With r²SCAN, we obtain for Ca2CuGe6 in Amm2 a nearest neighbours (Cu–Ge) of 2.37 Å, a nearest neighbours (Ge–Ge) of 2.47 Å and a nearest neighbours (Ca–Ge) of 3.08 Å.
Calculations on Rb2SrNiF6 in Fm-3m, cubic with r2SCAN+U yield an electron density of states mass of 43 m_e, an effective density of conduction states at 300 K of 7.2e+21 per cm³, a distance to the next conduction band of its spin of 0.00 eV, a hole mass of 44 m_e, a hole density of states mass of 39 m_e and an effective density of valence states at 300 K of 6.1e+21 per cm³.
With r2SCAN+U+rVV10, we obtain for CeMnCl6 in C2/m, monoclinic a magnetisation of 0.27 T.
With r²SCAN, we obtain for K5Na(S2O6)2Cl2 in P4/mnc, tetragonal an electron mass (in the ab plane) of 4.4 m_e and an electron mass (along c) of 0.82 m_e.
With r²SCAN, we obtain for Mg4GaSn in C2/m, monoclinic an interband ε2 (0.5 eV) of 111, an interband ε2 (0.75 eV) of 53, an interband ε2 (1 eV) of 33, an interband ε2 (1.25 eV) of 37, an interband ε2 (1.5 eV) of 29 and an interband ε2 (2 eV) of 34.
With r²SCAN, we obtain for TaNb2Sn in P42/mmc an interband ε2 (0.5 eV) of 84, an interband ε2 (0.75 eV) of 50, an interband ε2 (1 eV) of 37, an interband ε2 (1.25 eV) of 32, an interband ε2 (1.5 eV) of 28 and an interband ε2 (2 eV) of 24.
With r2SCAN+rVV10, we obtain for Sr7Sb3O2 in I4/mmm an electrons per atom (filled shells, Sb 5s) of 1.8, a band centre from the Fermi level (filled shells, Sb 5s) of -10.04 eV, an electrons per atom (filled shells, Sb 5p) of 4.9, a band centre from the Fermi level (filled shells, Sb 5p) of -3.21 eV, an electrons per atom (filled shells, O 2p) of 5.4 and a band centre from the Fermi level (filled shells, O 2p) of -5.34 eV.
With r²SCAN, we obtain for La2Ni9Al16 in Immm, orthorhombic an interband ε2 (0.5 eV) of 68, an interband ε2 (0.75 eV) of 48, an interband ε2 (1 eV) of 32, an interband ε2 (1.25 eV) of 24, an interband ε2 (1.5 eV) of 21 and an interband ε2 (2 eV) of 18.